Task: estimate the r2SCAN with HSE06 band edges result for the PtGe2/Cd2SeTe(110) interface (remark: this method failed a lab check: a barrier's change between two contacts on one III–V crystal; this method failed a lab check: a barrier's change between two nitrides or other such compounds on Si or Ge).
Answer: Ec − EF at the interface 0.0133 eV and EF − Ev at the interface 1.08 eV